Compound & Symmetry & System & Theory & Heat of formation [eV/atom] & lab value \\
\hline
samarium rhodium sulfide SmRhS$_3$ & Pnma & - & HSE06+D3 & -1.63 & - \\
lithium vanadium molybdenum oxide LiVMoO$_6$ & R3 & - & r2SCAN+rVV10 & -2.32 & - \\
Ti4Al2CO & P-3m1 & - & DFT-r2SCAN & -1.18 & - \\
TaVIr2Ge2 & I-42d & - & DFT-r2SCAN & -0.62 & - \\
nickel platinum hydride NiPt$_5$H$_2$ & P$\bar{3}$m1 & ISPIN = 1 & DFT-r2SCAN & 0.07 & - \\
silver uranium sulfide AgUS$_3$ & C2/m & - & DFT-r2SCAN & -1.15 & - \\
manganese rhodium oxide MnRh$_2$O$_4$ & P2/m & - & r2SCAN+U & -1.19 & - \\
calcium yttrium carbide Ca$_2$YC$_6$ & C2/m & - & DFT-r2SCAN & -0.21 & - \\
yttrium zirconium oxide YZr$_9$O$_{20}$ & P1 & - & DFT-r2SCAN & -3.64 & - \\
Pd$_{12}$P$_2$H$_5$ & Pmm2 & - & DFT-r2SCAN & -0.25 & - \\
magnesium cadmium oxide MgCdO$_2$ & R$\bar{3}$m & - & r2SCANh & -2.06 & - \\
Sn2S & Imma & - & DFT-r2SCAN & -0.15 & - \\
HgZn$_{10}$Tl intermetallic & I4$_1$/amd & - & DFT-r2SCAN & 0.04 & - \\
CrCl2 & Pnnm & - & DFT-r2SCAN & -1.40 & formation enthalpy -395 kJ/mol (298 K) \\
Sc$_4$GaGe$_3$O$_4$ & P3m1 & - & DFT-r2SCAN & -2.19 & - \\
magnesium zinc selenide Mg$_5$Zn$_3$Se$_{16}$ & R$\bar{3}$ & - & DFT-r2SCAN & -0.78 & - \\